Computed values

Bi3SiO7 in #173 was studied in r2SCAN, where its D_calc equals 8.32 g/cm3, its E_compound − E_competing phases equals 105 meV/atom, its atomization energy per atom equals 4.50 eV atom⁻¹ and its D(E_F) equals 0.25 per eV per atom.
TaSb3O7 in #4 was studied in r2SCAN, where its D_calc equals 6.24 g/cm3, its E_compound − E_competing phases equals 65 meV/atom and its atomization energy per atom equals 5.12 eV atom⁻¹.
Within r2SCAN+rVV10, TiS in #187 is found to have a D_calc of 4.51 g/cm3, an E_compound − E_competing phases of -149 meV/atom, an atomization energy per atom of 5.69 eV atom⁻¹ and a D(E_F) of 0.14 per eV per atom. As measured, TiS (hexagonal, P63/mmc) has a density of 4.46 g/cm³ (theoretical density).
NaW2O6 in #225 was studied in r2SCAN, where its D_calc equals 7.18 g/cm3, its E_compound − E_competing phases equals 2 meV/atom, its atomization energy per atom equals 6.12 eV atom⁻¹ and its D(E_F) equals 0.15 per eV per atom.
Zr15MoO32 in #1 was studied in r2SCAN, where its D_calc equals 5.83 g/cm3, its E_compound − E_competing phases equals 16 meV/atom and its atomization energy per atom equals 7.41 eV atom⁻¹.
Within r2SCAN, TiNiZn2 in #216 is found to have a D_calc of 7.51 g/cm3, an E_compound − E_competing phases of 22 meV/atom, an atomization energy per atom of 3.38 eV atom⁻¹ and a D(E_F) of 0.42 per eV per atom.
BaGa2SiSe6 in P1 was studied in r2SCAN, where its D_calc equals 4.80 g/cm3, its E_compound − E_competing phases equals 1 meV/atom and its atomization energy per atom equals 3.81 eV atom⁻¹. When BaGa2SiSe6 (trigonal, R3) is measured, the density is 4.984 g/cm³ (X-ray density).
Within r2SCAN+rVV10, Sr3Te4 in C2/m is found to have a D_calc of 4.82 g/cm3, an E_compound − E_competing phases of 229 meV/atom and an atomization energy per atom of 3.76 eV atom⁻¹.
MnRh6Zn5 in #65 was studied in r2SCAN, where its D_calc equals 10.34 g/cm3, its E_compound − E_competing phases equals -3 meV/atom, its atomization energy per atom equals 4.03 eV atom⁻¹ and its D(E_F) equals 0.54 per eV per atom.
Mg7NiO8 in #225 was studied in r2SCAN, where its D_calc equals 4.00 g/cm3, its E_compound − E_competing phases equals 6 meV/atom and its atomization energy per atom equals 5.21 eV atom⁻¹.
Within r2SCAN+rVV10, In32CAs28P4 in #3 (spin polarisation off) is found to have a D_calc of 5.47 g/cm3, an atomization energy per atom of 3.24 eV atom⁻¹ and a D(E_F) of 0.012 per eV per atom.
Within r2SCAN+rVV10, Bi3O2Te3 in I4/mmm is found to have a D_calc of 8.19 g/cm3, an E_compound − E_competing phases of 103 meV/atom and an atomization energy per atom of 3.22 eV atom⁻¹.
Within rev-vdW-DF2, HfTaSe4 in #12 is found to have a D_calc of 8.07 g/cm3, an E_compound − E_competing phases of 33 meV/atom and a D(E_F) of 0.34 per eV per atom.
Within r2SCAN, ZrCoCd in #63 is found to have a D_calc of 8.07 g/cm3, an E_compound − E_competing phases of 18 meV/atom, an atomization energy per atom of 4.03 eV atom⁻¹ and a D(E_F) of 0.48 per eV per atom.
Within r2SCAN, ZrTc in #221 is found to have a D_calc of 8.92 g/cm3, an E_compound − E_competing phases of -46 meV/atom, an atomization energy per atom of 6.37 eV atom⁻¹ and a D(E_F) of 0.90 per eV per atom.
Within r2SCAN+U, Mn3Cr2Si3O12 in Ia-3d is found to have a D_calc of 4.43 g/cm3 and an E_compound − E_competing phases of 14 meV/atom.